Q: What does vdW-DF3-opt2 give for CsRbAgBi [Amm2] (remark: doubtful: it includes the strain energy of another functional's geometry)?
A: The ΔE (vs. P21/m phase) is 8.97 meV/atom.

Q: What does WC give for SrYAuS3 [C2/m] (remark: doubtful: it includes the strain energy of another functional's geometry)?
A: The ΔE (vs. P21/m phase) is 25.75 meV/atom.